formula	system	theory	remark	result
a-GaZnO (Ga:Zn = 5:1)	O atom (neighbours Ga at 1.90 Å (which has 4 O), Ga at 1.90 Å (5 O), Ga at 2.12 Å (5 O), Zn at 2.14 Å (4 O); 3.09 Å from the defect) at an O vacancy (charge +2; the missing O was bonded to 3 Ga and 1 Zn; nearest metals Ga at 2.1 Å, Ga at 2.3 Å, Ga at 2.8 Å, Zn at 2.9 Å and Ga at 3.1 Å)	r²SCAN ΔSCF	not checked against measurements; a learned potential made the glass; includes a lasting rearrangement of the glass; without the cell's charged background, about 0.2 eV higher per unit of positive charge	O 1s chemical shift in binding energy, referenced to the average of all O sites in the defect-free film 0.32 eV
SiH2N(CH3)2(ads) → SiHN(CH3)2(ads) + H(ads) on Si-terminated tetragonal WSi2(112)	-	r²SCAN+rVV10//rev-vdW-DF2	not checked against measurements; the surface itself rearranges	ΔE_rxn (species adsorbed separately) -0.24 eV
(0001) facet of a graphite crystal	one impact of a neutral 14 eV Ar atom, angle to normal: 60°, impact parameters: 1.42 Å and 1.17 Å (two top-layer C atoms), slab temperature: 0 K, time: at max. force on projectile	PBEsol on r²SCAN geometries	not checked against measurements; one trajectory, not a mean	potential energy change ΔE_pot from the resting slab and far-off projectile 2.73 eV
tetragonal (P42/nmc) ZrO2 with Cr on 6.25% of the cation sites and compensating vacancies on 1.56% of the O sites	stress-free, one quasi-random Zr30Cr2O63 cell	DFT-LDA	the same calculation in r2SCAN+rVV10 missed its lab check	mean static dielectric constant at fixed strain 40.7; lowest principal static dielectric constant at constant strain 20.7; intermediate principal clamped static permittivity ε^S 48.5; maximum principal value of the clamped static dielectric tensor (constant strain) 52.8